First-principles data

Calculations on a free-standing 2D crystal of Se2Ti with PET-OMAD-S (machine-learned potential) yield an average in-plane Young's modulus Y2D of 53.56 N/m. Calculations on O8TiZr3 (space group I4/mmm) with MACE-MPA-0 (machine-learned potential) yield a mean atomic volume of 11.0 Å³ per atom. With PBE+U, we obtain for LaNaO6Ti2 (space group P4/mmm) (remark: doubtful) a direction-averaged hole mass mh (harmonic mean) of 1.211 m₀. With GGA-PBEsol, we obtain for Cd3In2Pt3 (space group Pmm2) a lattice parameter along the a axis of 4.544 Å, a length of lattice vector b of 5.904 Å, a unit cell dimension c of 5.350 Å, a volumetric mass density of 13.33 g/cm3 and a mean NN distance of 2.854 Å. With MACE-MPA-0 (machine-learned potential), we obtain for MoSi6W2 (space group C222) ((100)-plane biaxial strain: +2.4%) a strain energy of 28.49 meV per atom and an average of the two in-plane principal stresses (tension taken as positive) of 13.26 GPa. With revPBE, we obtain for CuInNi (space group P3m1) a mean atomic volume of 15.2 Å³ per atom. Calculations on Cu3Mn (space group Cmmm) (uniaxial strain ε = +1.5% along [010]) with GGA-PBEsol (remark: not the ground state) yield a distance from copper to the furthest atom in its first coordination sphere of 2.571 Å and an average Poisson strain of -0.599 %. Calculations on AlHf2N3Ti2 (space group P63/mmc) ((0001)-plane biaxial strain: +1%) with r²SCAN yield a strain perpendicular to the (0001) plane of -0.704 %.